r2SCAN+rVV10 run on bare TiN(100), bis(cyclopentadienyl)ruthenium adsorbed on a full inhibitor layer of ethanol (bound by EtOH → C2H5O* + ½ H2; 6.7 per nm²), less one molecule per cell,, 1.78 nm² cell (remark: its electronic state is in doubt) finished: smallest adsorbate–inhibitor H–H separation = 2.19 Å, vertical distance of the precursor's Ru above the undisturbed layer's highest heavy atom = 2.3 Å, net Bader charge on the adsorbed molecule = 0.02 e
r2SCAN+rVV10 run on bare W(110), tetraisopropoxohafnium adsorbed on a full inhibitor layer of acetylacetone (enol) (bound by Hacac → C5H7O2* + ½ H2; 2.7 per nm²), 1.48 nm² cell finished: smallest adsorbate–inhibitor H–H separation = 2.21 Å, vertical distance of the precursor's Hf above the undisturbed layer's highest heavy atom = 3.3 Å, net Bader charge on the adsorbed molecule = 0.00 e
r2SCAN+rVV10 run on clean (0001) surface of ruthenium, (1-ethyl-1,4-cyclohexadiene)(ethylbenzene)ruthenium adsorbed on a full inhibitor layer of butanal (bound by butanal → C4H7O* + ½ H2; 3.8 per nm²), supercell area of 1.57 nm² finished: smallest adsorbate–inhibitor H–H separation = 2.17 Å, vertical distance of the precursor's Ru above the undisturbed layer's highest heavy atom = 2.7 Å, net Bader charge on the adsorbed molecule = 0.02 e
r2SCAN+rVV10 run on bare Cu(111), tetrakis(dimethylamido)hafnium adsorbed on a full inhibitor layer of 1-octanethiol (bound by OctSH → C8H17S* + ½ H2; 6.1 per nm²), 1.48 nm² cell finished: smallest adsorbate–inhibitor H–H separation = 2.27 Å, vertical distance of the precursor's Hf above the undisturbed layer's highest heavy atom = 4.3 Å, net Bader charge on the adsorbed molecule = 0.01 e